Simulation summary

| Crystal | Theory | Remark | Computed band gap Eg of the slab [eV] |
|---|---|---|---|
| a-SiO2/largely crystalline HfO2 stack with a dipole layer of 50% C/50% Sr oxide | r2SCAN with HSE06's opening | a learned potential made the glass | 4.734 |
| a-SiO2/largely crystalline HfO2 with a mixed BaO_x–LaO_x layer (50% Ba, 50% La, dose 3.6×10¹⁴ cations/cm²) | r2SCAN with HSE06's opening | a learned potential made the glass; this method failed its lab check | 4.935 |
| a-SiO2/largely crystalline HfO2 stack with a dipole layer of 75% Sc/25% Ba oxide | r2SCAN with HSE06's opening | a learned potential made the glass | 4.943 |
| amorphous SiO2/largely crystalline HfO2 with an oxide layer of 50% Pm and 50% Zr, at 3.6×10¹⁴ cations/cm² | r2SCAN with HSE06's opening | a learned potential made the glass; this method failed its lab check; 4f levels left out | 5.059 |
| a-SiO2/largely crystalline HfO2 stack with a dipole layer of 50% Lu/50% Mg oxide | r2SCAN with HSE06's opening | a learned potential made the glass | 4.916 |
| amorphous SiO2/largely crystalline HfO2 with an oxide layer of Gd, at 3.6×10¹⁴ cations/cm² | r2SCAN with HSE06's opening | a learned potential made the glass; this method failed its lab check; 4f levels left out | 4.973 |
| a-SiO2/largely crystalline HfO2 stack with a dipole layer of 50% Mg/50% Sm oxide | r2SCAN with HSE06's opening | a learned potential made the glass; 4f levels left out | 4.933 |
| amorphous SiO2/largely crystalline HfO2 with an oxide layer of 50% Po and 50% Ti | r2SCAN with HSE06's opening | a learned potential made the glass | 3.773 |
| a-SiO2/largely crystalline HfO2 stack with a dipole layer of 75% Pa/25% Ga oxide | r2SCAN with HSE06's opening | a learned potential made the glass | 4.130 |
| a-SiO2/largely crystalline HfO2 stack with a dipole layer of 75% Dy/25% Gd oxide | r2SCAN with HSE06's opening | a learned potential made the glass; 4f levels left out | 4.936 |
| amorphous SiO2/largely crystalline HfO2 with an oxide layer of 75% P and 25% Y | r2SCAN with HSE06's opening | a learned potential made the glass | 4.852 |
| amorphous SiO2/largely crystalline HfO2 with an oxide layer of 75% Pm and 25% Sn | r2SCAN with HSE06's opening | a learned potential made the glass; 4f levels left out | 4.164 |
| amorphous SiO2/largely crystalline HfO2 with an oxide layer of 75% Sn and 25% Mg | r2SCAN with HSE06's opening | a learned potential made the glass | 3.680 |
| amorphous SiO2/largely crystalline HfO2 with an oxide layer of 75% Sr and 25% La | r2SCAN with HSE06's opening | a learned potential made the glass | 4.723 |
| a-SiO2/largely crystalline HfO2 with a mixed AlO_x–CaO_x layer (50% Al, 50% Ca, dose 3.6×10¹⁴ cations/cm²) | r2SCAN with HSE06's opening | a learned potential made the glass; this method failed its lab check | 4.996 |
| a-SiO2/largely crystalline HfO2 with a mixed BaO_x–YO_x layer (50% Ba, 50% Y, dose 3.6×10¹⁴ cations/cm²) | r2SCAN with HSE06's opening | a learned potential made the glass; this method failed its lab check | 5.049 |
| a-SiO2/largely crystalline HfO2 stack with a dipole layer of 75% Ce/25% V oxide | r2SCAN with HSE06's opening | a learned potential made the glass | 2.656 |
| a-SiO2/largely crystalline HfO2 stack with a dipole layer of MoO_x, 3.6×10¹⁴ cations cm⁻² | r2SCAN with HSE06's opening | a learned potential made the glass; this method failed its lab check | 3.310 |
| amorphous SiO2/largely crystalline HfO2 with an oxide layer of 50% Sn and 50% Zr | r2SCAN with HSE06's opening | a learned potential made the glass | 4.071 |
| a-SiO2/largely crystalline HfO2 stack with a dipole layer of 75% Rb/25% Mg oxide | r2SCAN with HSE06's opening | a learned potential made the glass | 4.128 |
| amorphous SiO2/largely crystalline HfO2 with an oxide layer of 50% Ge and 50% V, at 3.6×10¹⁴ cations/cm² | r2SCAN with HSE06's opening | a learned potential made the glass; this method failed its lab check | 3.613 |
| amorphous SiO2/largely crystalline HfO2 with an oxide layer of 75% Nb and 25% Lu | r2SCAN with HSE06's opening | a learned potential made the glass | 4.147 |
| a-SiO2/largely crystalline HfO2 stack with a dipole layer of 50% Nb/50% Y oxide | r2SCAN with HSE06's opening | a learned potential made the glass | 4.392 |
| a-SiO2/largely crystalline HfO2 stack with a dipole layer of 75% B/25% P oxide | r2SCAN with HSE06's opening | a learned potential made the glass | 4.945 |
| a-SiO2/largely crystalline HfO2 stack with a dipole layer of 75% Zr/25% Al oxide | r2SCAN with HSE06's opening | a learned potential made the glass | 5.039 |
| a-SiO2/largely crystalline HfO2 stack with a dipole layer of 50% Lu/50% Tl oxide | r2SCAN with HSE06's opening | a learned potential made the glass | 4.229 |
| a-SiO2/largely crystalline HfO2 stack with a dipole layer of PmO_x, 3.6×10¹⁴ cations cm⁻² | r2SCAN with HSE06's opening | a learned potential made the glass; this method failed its lab check; 4f levels left out | 4.997 |
| a-SiO2/largely crystalline HfO2 stack with a dipole layer of 50% Tb/50% W oxide | r2SCAN with HSE06's opening | a learned potential made the glass; 4f levels left out | 4.065 |
| a-SiO2/largely crystalline HfO2 stack with a dipole layer of 75% Be/25% Ta oxide | r2SCAN with HSE06's opening | a learned potential made the glass | 4.857 |
| a-SiO2/largely crystalline HfO2 stack with a dipole layer of 50% C/50% Dy oxide | r2SCAN with HSE06's opening | a learned potential made the glass; 4f levels left out | 4.979 |
| a-SiO2/largely crystalline HfO2 stack with a dipole layer of 50% La/50% Sm oxide | r2SCAN with HSE06's opening | a learned potential made the glass; 4f levels left out | 4.947 |
| a-SiO2/largely crystalline HfO2 stack with a dipole layer of 75% Dy/25% Tl oxide | r2SCAN with HSE06's opening | a learned potential made the glass; 4f levels left out | 4.632 |